First-principles data

## SrLaGa<sub>2</sub> [P2<sub>1</sub>/m]
r2SCAN meta-GGA results
absorption of a small sphere in water (400 to 700 nm): 20 μm²/μm³
absorption of a small sphere in water (700 to 1350 nm): 6.5 μm²/μm³

## SiBr3 [C2/m]
r2SCAN with spin–orbit coupling results
valence spin splitting: 0.00 meV
valence spin splitting coefficient α: 0.00 eV Å
conduction spin splitting: 0.00 meV
conduction spin splitting coefficient α: 0.00 eV Å

## Ce<sub>2</sub>CoRu [Pmmn]
r2SCAN meta-GGA results
field gradient Vzz (Co): 13.1 ×10²¹ V/m²
field gradient's asymmetry (Co): 0.81
quadrupole coupling size (Co): 133 MHz
highest NQR line (Co): 26.6 MHz
field gradient Vzz (Ru): -21.5 ×10²¹ V/m²
field gradient's asymmetry (Ru): 0.45

## thallium titanyl phosphate [Pnna]
r2SCAN meta-GGA results
field gradient Vzz (Tl): -16.4 ×10²¹ V/m²
field gradient's asymmetry (Tl): 0.82